DFT results

formula	symmetry	method	remark	orientationally averaged effective hole mass (harmonic average) [m_e]
ZrSiC2	P6_3mc	PBE	-	0.685
ordered Si1.5Ge0.5N2O	P1	r2SCAN	doubtful	2.859